| Formula | Symmetry | Theory | Main peak of electron energy loss by TDDFT [eV] |
|---|---|---|---|
| V6AlSn | Pm-3 | time-dependent r2SCAN | 19.0 |
| ZrMoMn | Imma | time-dependent r2SCAN | 20.2 |
| MgPt5As | P4/mmm | time-dependent r2SCAN | 27.1 |
| CCe$_{2}$O | I4$_{1}$/amd, No. 141 | time-dependent r2SCAN | 32.2 |
| C$_{5}$Ca$_{4}$Co$_{3}$ | P$\bar{1}$, No. 2 | time-dependent r2SCAN | 16.0 |
| NiS$_{8}$Ti$_{4}$ | C2/m, No. 12 | time-dependent r2SCAN | 22.2 |
| C$_{2}$MoTi | R$\bar{3}$m, No. 166 | time-dependent r2SCAN | 25.3 |
| BCuSSe | Cc, No. 9 | time-dependent r2SCAN | 21.4 |
| Cu(BF4)F | C2/c | time-dependent r2SCAN | 25.5 |
| yttrium iridate (Y$_{2}$Ir$_{2}$O$_{7}$) | Fd$\bar{3}$m, No. 227 | time-dependent r2SCAN | 36.5 |
| MgMoO$_{4}$·H$_{2}$O | P$\bar{1}$, No. 2 | time-dependent r2SCAN | 21.9 |
| rutile iron difluoride | - | time-dependent r2SCAN | 23.8 |
| FeAl2O4 | Fd-3m | time-dependent r2SCAN | 25.3 |
| GeMoO$_{4}$ | C2/m, No. 12 | time-dependent r2SCAN | 26.6 |
| MgPPt$_{5}$ | P4/mmm, No. 123 | time-dependent LDA | 27.6 |
| FeRhS$_{4}$ | P2$_{1}$/c, No. 14 | time-dependent r2SCAN | 24.9 |
| Al$_{2}$B$_{6}$Sc | Pbam, No. 55 | time-dependent r2SCAN | 21.8 |
| Fe5SiB2 | I4/mcm | time-dependent r2SCAN | 23.9 |
| B$_{4}$Sc | P4/mbm, No. 127 | time-dependent r2SCAN | 21.5 |